Calculated properties

tantalum diboride (space group #191), Ru interstitial
functional: r2SCAN meta-GGA
remark: not checked against measurements; the ideal crystal is unstable in this method; it pushes an atom of B off its site
solution energy (against bulk Ru): 6.21 eV

hexagonal lanthanum(III) oxide, Si-Zr pair (Si_La–Zr_La), charge +1, spin 1/2, about Cs symmetry, nucleus: Si with 4 O at 1.64 to 1.70 Å, 1 Zr at 3.09 Å and 2 La at 3.23 Å, part of the defect, 3.09 Å from the atom with the most spin
functional: HSE06 hybrid DFT
remark: this charge is never the stable one; the isotropic part lacks core polarization
principal ²⁹Si hyperfine value (smallest in size): -38.6 MHz
principal ²⁹Si hyperfine value (middle in size): -39.2 MHz
principal ²⁹Si hyperfine value (largest in size): -40.2 MHz

ferroelectric lithium metaniobate, Co-for-Nb substitution
functional: r2SCAN meta-GGA
remark: this charge state isn't settled
Bader charge of the Co atom (defect charge +5): 1.70 e
Bader charge of the Co atom (defect charge +3): 1.68 e
Bader charge of the Co atom (defect charge +1): 1.83 e
Bader charge of the Co atom (defect charge 0): 1.79 e
Bader charge of the Co atom (defect charge -1): 1.73 e
Bader charge of the Co atom (defect charge -2): 1.57 e

Si(111) with a full OH monolayer on the surface Si atoms, after 0.9 nm⁻² of the OH have been replaced by Cl, reaction OH(surface) + 1/2 Cl2(g) → Cl(surface) + 1/2 O2(g) + 1/2 H2(g), 1.15 nm² cell
functional: r²SCAN+rVV10
remark: this method missed its lab check on metals
mean reaction energy (from zero up to this coverage): 1.32 eV

germanium(II) telluride (space group #160), polar rhombohedral structure, in hydrostatic tension
functional: HSE06 on r²SCAN geometries
remark: not checked against measurements; a rough estimate, from a coarse k-mesh; the functionals may not fail in the same way
ideal hydrostatic tensile strength (estimated at r2SCAN's peak strain): 2.04 GPa

reaction Ru(chd)(CO)3* → Ru(chd)(CO)2* + CO* on Al-terminated RuAl(100) precovered with 16.1 H per nm², 1.61 nm² cell, chd: 1,3-cyclohexadiene
functional: harmonic transition-state theory on rev-vdW-DF2
remark: this method missed its lab check on clean surfaces' barriers; the saddle has no imaginary mode on a rigid slab; the saddle is mainly another motion than the bond's breaking; may be too fast, as any rise to the separated fragments isn't counted
log10 of the forward rate constant in s⁻¹ (200 °C): 9.1
log10 of the forward rate constant in s⁻¹ (300 °C): 9.5
log10 of the forward rate constant in s⁻¹ (400 °C): 9.7
log10 of the reaction probability per collision from the gas (300 °C, if the layer doesn't block it): 0.0

carbon (space group #227), Mg-vacancy complex (Mg_C–V_C), net spin 0 μB at charge 0 and 1 μB at charge -1, in a metastable form at charge -1
functional: DD-r²SCAN
remark: may be a broken-symmetry spin state; such values missed their lab check
vertical emission energy if radiative (electron capture at charge 0): 2.89 eV
vertical photoionization energy (electron release from charge -1): 3.24 eV
vertical emission energy if radiative (hole capture at charge -1): 2.35 eV
vertical photoionization energy (hole release from charge 0): 2.69 eV

gaseous NCl, name: nitrogen monochloride
functional: binary-encounter-Bethe (BEB) theory on G0W0 levels//ωB97X-D3(BJ)
remark: not checked against measurements
electron energy at the peak of the ionization cross section: 78 eV

bare (100) face of Cu, one impact of a neutral 25 eV Ar atom, incident along the normal, aimed at a point 0.1 Å from the highest Cu atom, on a line that passes 0.10 Å from Cu at the top and 1.69 Å from Cu 1.8 Å below the top, slab at 0 K
functional: r²SCAN molecular dynamics
remark: one trajectory, not a mean
kinetic energy of the reflected Ar: 3.02 eV
share of its energy that the reflected Ar keeps: 12.1 %
exit angle of the reflected Ar (from the normal): 16 degrees
scattering angle of the reflected Ar (from its incident direction): 164 degrees

gas-phase protolysis Ti(N(CH3)2)2Cl2 + HCl → Ti(N(CH3)2)Cl3 + HN(CH3)2
functional: PW6B95-D3(BJ)//ωB97X-D3(BJ)
remark: the same calculation in ωB97M-V missed its lab check on transition metals' reaction enthalpies
reaction enthalpy at 298 K: -51.2 kJ/mol

α-aluminium oxide, C-Zn pair (C_O–Zn_Al), charge 0, spin 1/2, about C1 symmetry, nucleus: O with 3 Al at 1.82 to 2.03 Å and 1 Zn at 2.11 Å, 2.55 Å from the atom with the most spin
functional: r²SCAN on HSE06 geometries
remark: this charge is never the stable one; in a test radical the isotropic part was over 25% off the all-electron value
isotropic ¹⁷O hyperfine coupling a: -38.5 MHz
axial ¹⁷O hyperfine coupling b (A∥ = a + 2b): -11.8 MHz

SiH3CH3* dissociation to SiH2CH3* and H* on N(CH3)2-precovered (3.7 nm⁻²), Si-terminated C54-TiSi2(111), 1.36 nm² cell
functional: RPBE//rev-vdW-DF2
remark: the barrier may be too high, as the path starts above the reactants' lowest state; the layer rearranges into a higher form than its reference, and a lower one may exist; it binds differently on the clean surface; the clean surface's value is doubtful
energy of the transition state less that on the clean surface, both relative to the gas: 1.08 eV

Ru(0001) (clean), band of the skeletal bend at N bonded to two C and two Ru (mixed with the skeletal bend at Ru bonded to N and 9 Ru; the 3rd highest in wavenumber of 3 such; one mode per cell) at the reacting site before the step NMe2* → NMe* + CH3* (earlier: NMe2 is adsorbed alone), 1.0 nm² cell
functional: r²SCAN+rVV10
remark: such values missed their lab check in r2SCAN+rVV10
harmonic wavenumber: 302 cm-1
harmonic wavenumber with D in place of H: 277 cm-1

zinc-blende InP (space group F-43m), Ga on P's site, charge 0, spin 1, about C3v symmetry, nucleus: In with 4 P at 2.55 to 2.56 Å, 6.55 Å from the atom with the most spin, mean of 3 alike
functional: r²SCAN on HSE06 geometries
remark: the ground state is unsure; the isotropic part lacks core polarization; in a test radical the isotropic part was over 25% off the all-electron value
isotropic ¹¹⁵In hyperfine coupling a: 11.7 MHz
axial ¹¹⁵In hyperfine coupling b (A∥ = a + 2b): 2.19 MHz

ordered Hf0.5Zr0.5O2 (space group #7), Sr-W pair (Sr_Hf–W_Hf), an ordered alloy, in its lowest form at each charge
functional: HSE06 hybrid DFT
remark: not checked against measurements
change in formation energy at a hydrostatic volume change of -1.5% (charge 0): 181 meV
change in formation energy at -2% biaxial strain in the (001) plane (charge 0): 292 meV
change in formation energy at -1% strain under uniaxial stress along [100] (charge 0): 52 meV
change in formation energy at +1% strain under uniaxial stress along [100] (charge 0): -68 meV

aqueous-phase intermediate of the oxidation of SiH2(GeH3)-GeH3, a SiGe cluster model, at its Si-Ge bond by H2O2, 2 further explicit waters, etchant at 1 mol/L, multistep oxidation; at this point: adduct
functional: ωB97M-V/SMD//B3LYP-D4
Si-Ge Wiberg bond order (bond to the leaving group): 0.90
intrinsic atomic orbital charge on the central Si: 0.61 e
intrinsic atomic orbital charge on the leaving Ge: 0.16 e
Si-O Wiberg bond order (new bond): 0.41

Ti at an Ni site in a-Ni50Ta50, mean over sites
functional: r2SCAN meta-GGA
remark: not checked against measurements; a learned potential made the glass; only 2 sites gave a value; sites were chosen for an easy hop of the host's atom
binding energy to a neighbouring Ni vacancy (positive if they attract): 0.06 eV

the gas-phase oxidative addition Mo(EtCp)2 + CH3OH → MoH(CH3O)(EtCp)2
functional: PW6B95-D3(BJ)//ωB97X-D3(BJ)
remark: the same calculation in ωB97M-V missed its lab check on activation energies
activation enthalpy at 298 K (from separated reactants, singlet path): 40.8 kJ/mol

beryllium monoxide (space group #186), wurtzite structure, in shear on (10-10) along [-12-10], other stresses relaxed
functional: HSE06 on r²SCAN geometries
remark: on a coarse k-mesh that may miss the band edges
band gap (at r2SCAN's highest stress): 8.51 eV

Ge vacancy near the interface of pseudomorphic Si on Si0.75Ge0.25(001), 2.1 Å into the Si0.75Ge0.25 from interface 1, at a site bonded to 4 Si
functional: r2SCAN meta-GGA
remark: one site in one model; shallow levels aren't counted; a nearby site is lower; a lower state of another sort isn't counted
stable charge with the Fermi level at the VBM of Si0.75Ge0.25: 0.00 e
stable charge with the Fermi level at the CBM of Si0.75Ge0.25: -2 e

a-InGaZnO4 with 6.9 OH/nm², reaction O-Hf(NEtMe)3* + H2O → O-Hf(NEtMe)2(OH)* + HNEtMe (co-reactant's ligand exchange; following O-H* + Hf(NEtMe)4 → O-Hf(NEtMe)3* + HNEtMe; the grafted Hf is bonded to two O of the surface), 1.16 nm² cell
functional: rev-vdW-DF2//r²SCAN+rVV10
remark: r2SCAN+rVV10 missed its lab check on barriers; one patch of a glass that a learned potential made; the reference surface relaxed to a lower form
activation barrier (from the adsorbed state): 0.56 eV
transition-state energy (relative to the separated reactants): -0.29 eV
reverse barrier (from the adsorbed products): 0.87 eV
overall barrier (largest rise from any state to a later one, desorption included): 0.86 eV

a-SiC:H (42 at.% H, Si40C44H60), reaction Si-H + CH3OH → Si-OCH3 + H2 of one molecule with one Si-H bond, at one 1.48 Å bond picked as typical, with the attacked Si bonded to 1 H, 1 C and 2 Si, and the leaving H to 1 Si
functional: PBE0-D3(BJ) on r²SCAN+rVV10 geometries
remark: the same calculation in r2SCAN+rVV10 missed its lab check on reaction energies; the glass is a bond-switching model
reaction energy (from the free gas and the empty glass, with the by-product removed to the gas, negative if favourable): 0.32 eV

quartz-type germanium oxide, Hf-Hf pair (Hf_Ge–Hf_Ge), charge +1, spin 1/2, about C1 symmetry, nucleus: Ge with 4 O at 1.72 to 1.75 Å, 3.68 Å from the atom with the most spin
functional: HSE06 hybrid DFT
remark: a lower, rearranged state exists
net spin on the atom (in its Voronoi cell): 0.000 electrons
net s spin on the atom (in its PAW sphere): -0.001 electrons
net p spin on the atom (in its PAW sphere): -0.001 electrons
net d spin on the atom (in its PAW sphere): 0.001 electrons

YAG (yttrium aluminium garnet) (space group #230), Li-for-Al substitution, on the 24d site with 4 O neighbours at a mean 1.77 Å
functional: HSE06 hybrid DFT
remark: the host's gap may be too narrow
transition level above valence band (+3/+1): 0.66 eV
transition level below conduction band (+3/+1): 5.63 eV
transition level above valence band (+1/-2): 1.62 eV
transition level below conduction band (+1/-2): 4.66 eV